First-principles data

DFT (r2SCAN) run on 4H-SiC, C-C pair (C_i–C_i), 4H polytype, charge +2, Cs symmetry, local vibrational mode: the 3rd highest of 4 finished: isotope shift of the harmonic wavenumber (¹³C in place of ¹²C at both of the defect's C) = -14.3 cm-1
DFT (r2SCAN) run on c-Si, O on a lattice site (O_Si), charge 0, C2v symmetry, local vibrational mode: the 2nd highest of 2, mostly of atoms other than the defect's O finished: isotope shift of the harmonic wavenumber (¹⁸O in place of ¹⁶O at the defect's O) = -2.6 cm-1
DFT (r2SCAN) run on HfO2 (Pca21), Al on Hf's site next to interstitial H, charge -2, C1 symmetry, local vibrational mode: the 3rd highest of 3 finished: isotope shift of the harmonic wavenumber (D in place of the defect's H) = -289.6 cm-1, harmonic H/D wavenumber ratio (D in place of the defect's H) = 1.350, isotope shift of the harmonic wavenumber (¹⁸O in place of ¹⁶O at an O 2.27 Å from the defect's H) = -1.8 cm-1
DFT (r2SCAN) run on alpha-Al2O3, Si-C pair (Si_Al–C_O), charge -1, C1 symmetry, local vibrational mode: the highest of 2, mainly a stretch of Si-C (remark: its lab check passed, but had no case like this) finished: isotope shift of the harmonic wavenumber (³⁰Si in place of ²⁸Si at the defect's Si) = -4.0 cm-1, isotope shift of the harmonic wavenumber (¹³C in place of ¹²C at the defect's C) = -36.4 cm-1
DFT (r2SCAN) run on beta-Si3N4 (P63/m), C on Si's site next to a vacancy of N, charge +3, Cs symmetry, local vibrational mode: the 2nd highest of 2 finished: isotope shift of the harmonic wavenumber (¹³C in place of ¹²C at the defect's C) = -28.3 cm-1
DFT (r2SCAN) run on α-quartz SiO2 (P3221), As on Si's site next to interstitial H, charge 0, C1 symmetry, local vibrational mode: the highest of 4, mainly a stretch of O-H finished: isotope shift of the harmonic wavenumber (D in place of the defect's H) = -971.5 cm-1, harmonic H/D wavenumber ratio (D in place of the defect's H) = 1.372, isotope shift of the harmonic wavenumber (¹⁸O in place of ¹⁶O at an O 0.97 Å from the defect's H) = -11.9 cm-1